Calculated properties

Crystal & Symmetry & Theory & Result \\
\hline
tetragonal AlCs8O4 & I4/mcm, tetragonal & r2SCAN & density 2.76 g/cm³; cohesive energy 3.00 eV/atom; states at Fermi level 0.285 per eV per atom \\
CoAlSi & F-43m & r2SCAN & volume 13.5 Å³ per atom \\
orthorhombic Ga2P2SZn & Cmc21, orthorhombic & r2SCAN & net magnetic moment 0.00 μB per atom \\
Pt2TiO6 & P-31m & HSE06 & calculated least direct gap 2.37 eV \\